Calculated properties

When In<sub>2</sub>BiAs in I-42d is calculated with r²SCAN+rVV10, the average volume per atom is 32.6 Å³/atom.
When InAlSe<sub>3</sub> in P6<sub>1</sub> is calculated with r²SCAN+rVV10, the average volume per atom is 26.6 Å³/atom.